Simulation summary

## bilayer of GaSe-type Ga2SSe (Se-Ga-Ga-S from the bottom) on H-MoTe2 in AbA BaaB stacking, stacking notation starts at the bottom, capitals mark anions, common in-plane lattice imposed on the layers
rev-vdW-DF2 results
remark: not checked against measurements
change in electrostatic potential from the bottom vacuum to the top vacuum: -215.4 mV
interlayer shear mode (SM) frequency for rigid layers: 15.2 cm⁻¹
layer-breathing phonon frequency with the layers treated as rigid: 27.0 cm⁻¹

## the reaction Al(CH3)BrCl* → AlBrCl* + CH3* on Al-terminated Al3Ti(110)
RPBE//rev-vdW-DF2 results
activation barrier relative to the adsorbed reactant: 0.37 eV
TS energy vs. gas-phase reactant: -0.59 eV

## adsorbed PH$_{3}$ on a hydroxylated rutile SnO$_{2}$(110) slab with 4.7 terminal OH and 4.7 bridging OH per square nanometre, molecularly adsorbed at 0.78 per nm²
r2SCAN+rVV10 results
Bader net charge on the adsorbed molecule or its fragments: 0.04 e
change in vacuum level on adsorption: -0.13 eV

## the reaction CH3CH(CH3)NCCHNC(CH)CH3* → CH3CH(CH3)NCCHNC(C)CH3* + H* on Al/Co-terminated CoAl(110)
r2SCAN+rVV10//rev-vdW-DF2 results
remark: not checked against measurements; the program warned about an electronic state; the slab's lower magnetic state isn't used
reaction energy relative to isolated adsorbed species, without coadsorbate interactions: -0.08 eV

## gas-phase dissociation Co(SiCl3)(CO)2⁺ → Co(SiCl3)(CO)⁺ (rearranged) + CO
ωB97M-V//ωB97X-D3(BJ) results
remark: not checked against measurements
dissociation energy at 0 K: 1.17 eV

## bare Si(001)-2×1 surface, reaction GeH4(g) → GeH3* + H* (dissociative adsorption) at neighbouring atoms of two dimers in one row (bare Si and bare Si), periodic surface cell, 2.36 nm²
transition-state theory on HSE06-D3(BJ)//r2SCAN+rVV10 results
remark: r2SCAN+rVV10 missed its lab check on barriers
log10 of the reaction rate per free site in s⁻¹ from the gas at 1 Torr and 400 °C: 4.0
log10 of the reaction rate per free site in s⁻¹ from the gas at 1 Torr and 600 °C: 3.8
log10 of the reaction rate per free site in s⁻¹ from the gas at 1 Torr and 800 °C: 3.7
log10 of the reaction rate per free site in s⁻¹ from the gas at 1 Torr and 1000 °C: 3.7
log k (base 10, s⁻¹) referenced to the adsorbed state, T = 400 °C: 9.9
log k (base 10, s⁻¹) referenced to the adsorbed state, T = 600 °C: 10.4

## alpha-TeO2 [P41212], interstitial H
hybrid DFT (HSE06) results
remark: not checked against measurements
max. stable charge state q: 1 e
lower limit of the stable charge states: -1 e

## aqueous oxidation of the Ge-Ge bond of Ge(GeH3)(SiH3)(OH)-GeH3 (a cluster model of SiGe) by peracetic acid, extra explicit H2O: 3, etchant: 1 mol/L, mechanism: one-step oxidation
ωB97M-V/SMD//B3LYP-D4 results
remark: this method missed its lab check; probably too high, as this functional overestimates saddles with a long O-O bond
electronic energy of the transition state relative to the separated reactants (3 Ge-O bonds form, Ge-Ge breaks and O-O breaks): 72.2 kJ/mol

## Si-rich a-SiN:H with 13 at.% H (Si$_{52}$N$_{56}$H$_{16}$ model), one H2O molecule, single-cell bottleneck, ring: 8 Si + 6 N, centre to nearest atom of unperturbed glass: 1.73 Å, shortest contact: H–H 1.19 Å
r2SCAN+rVV10 results
remark: not checked against measurements; the glass is a bond-switching model; for the intact gas, which may also react with the glass
gas permeation barrier, taken as the maximum insertion energy along the easiest path through the glass with respect to the free gas: 4.20 eV
overall diffusion barrier along the optimal minimum-energy path (MEP) through the glass, referenced to the lowest-energy site: 4.82 eV
zero-point contribution to the permeation barrier: 0.08 eV

## non-crystalline Ga-Zn oxide of metal composition Ga:Zn = 1:1, Ga atom (bonded to 4 O; 3.57 Å from the defect) at interstitial H (charge -1; as H on metal; nearest metals Zn at 1.6 Å, Ga at 2.2 Å, Ga at 2.4 Å, Ga at 2.9 Å and Ga at 3.0 Å)
DFT (r2SCAN) results
remark: not checked against measurements; a learned potential made the glass; usually not the lowest form at this charge; without the cell's charged background, about 0.2 eV higher per unit of positive charge; with the core hole its sign may differ
initial-state Ga 1s binding energy relative to the average for gallium in the defect-free film: -0.30 eV
Ga 1s binding energy shift in the initial-state approximation, relative to the same atom without the defect: 0.09 eV

## In-Ga-Zn oxide (amorphous, 5:1:3 metal atomic ratio), In atom (with a share of the trapped electrons; neighbours O at 2.12, 2.13, 2.14 and 2.19 Å; nearest metal In at 3.02 Å; 1.69 Å from the defect) at an O vacancy (charge 0; the missing O was bonded to 4 In; nearest metals In at 1.7 Å, In at 1.9 Å, In at 2.1 Å, In at 2.6 Å and Zn at 3.2 Å)
HSE06 on r2SCAN geometries results
remark: such values missed their lab check, which had only other elements; a learned potential made the glass; it may ionize in a larger cell
¹¹⁵In NQCC (C_Q): 126 MHz
EFG tensor asymmetry: 0.14

## F-loss channel forming SOF$_{2}$⁻ in DEA to gaseous SOF$_{3}$
PBE0-D3(BJ)//ωB97X-D3(BJ) results
remark: not checked against measurements
thermochemical reaction threshold ΔE(0 K): -0.11 eV

## amorphous Al2O3 between Mo(110) electrodes with 6.2 more O per nm², O atom (bonded to 3 Al at 1.77 to 1.87 Å; 4.7 Å into the amorphous Al2O3 from the electrode's outer plane) in a stack
DFT (r2SCAN) results
remark: one small model of the interface; the stack has a lower, rebuilt form
net atomic charge of O from Bader analysis of the ground state: -1.72 e
number of electrons gained by the core-ionized atom in bands within ~1 eV of E$_{F}$: 0.00

## aqueous [Ca(C$_{3}$H$_{2}$O$_{4}$)(H$_{2}$O)$_{7}$] complex, square antiprismatic, singlet, ligand bound by 1 carboxyl O; ligand, in any protonation state: malonate
ωB97M-V/SMD//B3LYP-D4 with no outer waters results
highest occupied molecular orbital (HOMO) energy: -9.708 eV
E$_{LUMO}$ (possibly a diffuse state): 0.494 eV
Gibbs energy of solvation in a continuum solvent: -275.4 kJ/mol
dipole moment: 22.48 D

## dissociative electron attachment to gas-phase CrOBr$_{2}$ yielding O⁻ and CrBr$_{2}$
r2SCAN-D4//ωB97X-D3(BJ) results
remark: not checked against measurements
thermochemical reaction threshold ΔE(0 K): 3.72 eV

## alpha-gallium nitride, Ge$_\text{N}$ defect, spin state with total moment 2 μB for defect charge +3 and 3 μB for defect charge +2
DFT (r2SCAN) results
remark: one charge is never the lowest (negative U); the same atoms are lower as another defect; the spin is unsure; a lower electronic state was found; one charge would lose its carrier to a band; such values missed their lab check
reorganisation energy λ for q = +2, starting at the q = +3 equilibrium geometry: 2.35 eV